According to HSE, In2AgAsS2 (space group I-4m2) has a κL along a at room temperature (HSE06, BTE) of 3.23 W/m-K, a κph,b (300 K, HSE06 BTE) of 3.23 W/m-K, a HSE06 κph(300 K) along the crystallographic c axis from the Peierls–Boltzmann equation of 1.58 W/m-K, a phonon mean free path at 50% cumulative lattice thermal conductivity at room temperature (BTE, HSE06) of 55.3 nm, an average isotopically pure lattice thermal conductivity at room temperature (BTE, HSE06) of 2.69 W/m-K and a τ_4ph⁻¹/τ_tot⁻¹ for heat-carrying phonons at room temperature (HSE06, Boltzmann equation) of 29.1 %.
At the r²SCAN level, CoMg3Sc4 (space group P4/mmm) shows an avg. imaginary dielectric constant from band-to-band transitions (800–2500 nm) of 32.3, a mean absorption cross section per unit volume of a small sphere in water at wavelengths from 700 to 1350 nm of 6.7 μm² per μm³ and a mean absorption cross section per unit volume of a small sphere in water at wavelengths from 400 to 700 nm of 21.8 μm² per μm³.